* trigonal ordered HfS₀.₅Se₁.₅ [P3m1], (0001)-plane biaxial strain: -3%: r2SCAN+D3(BJ) lattice constant a 3.602 Å, cell parameter along the c axis 12.39 Å, theoretical density 7.468 g cm⁻³, average nearest-neighbor distance 2.596 Å, shortest S–neighbor distance in the first coordination shell 2.518 Å, maximum first-shell bond length around sulfur 2.518 Å
* orthorhombic La₂Pt₈P [Amm2], [100] axis strained uniaxially by +0.8%: r2SCAN lattice constant a 4.314 Å, unit cell dimension b 17.54 Å, cell parameter along the c axis 5.434 Å, theoretical density 15.10 g cm⁻³, average nearest-neighbor distance 2.568 Å, shortest P–neighbor distance in the first coordination shell 2.226 Å
* orthorhombic IrCu₄Al₇ [Cmm2], 16 GPa: r2SCAN lattice constant a 4.527 Å, unit cell dimension b 8.116 Å, cell parameter along the c axis 8.320 Å, theoretical density 6.902 g cm⁻³, average nearest-neighbor distance 2.363 Å, Ir-site bond distance averaged over the first neighbor shell 2.346 Å
* Hf2TiRu [P4/mmm]: r2SCAN lattice constant a 3.224 Å, cell parameter along the c axis 7.027 Å, theoretical density 11.51 g cm⁻³, average nearest-neighbor distance 2.833 Å, shortest Hf–neighbor distance in the first coordination shell 2.786 Å, maximum first-shell bond length around hafnium 3.224 Å
* SrMg2Hg2 [I4/mmm]: r2SCAN lattice constant a 4.535 Å, cell parameter along the c axis 12.80 Å, theoretical density 6.780 g cm⁻³, average nearest-neighbor distance 2.996 Å, shortest Sr–neighbor distance in the first coordination shell 3.519 Å, maximum first-shell bond length around strontium 3.922 Å
* tetragonal TiV₅Cr₂ [I4/mmm]: r2SCAN lattice constant a 5.934 Å, cell parameter along the c axis 5.945 Å, theoretical density 6.449 g cm⁻³, average nearest-neighbor distance 2.571 Å
* monoclinic C₃H₉ClSn [P2₁/m]: r2SCAN+D3(BJ) lattice constant a 6.061 Å, unit cell dimension b 7.791 Å, cell parameter along the c axis 6.858 Å, theoretical density 2.043 g cm⁻³, average nearest-neighbor distance 1.259 Å, lattice parameter β (conventional cell) 90.18 deg
* orthorhombic YCu₂BiO₂Se₂ [Cmm2], P4mm ordering: HSE06 lattice constant a 3.890 Å, cell parameter along the c axis 8.896 Å, theoretical density 7.586 g cm⁻³, average nearest-neighbor distance 2.384 Å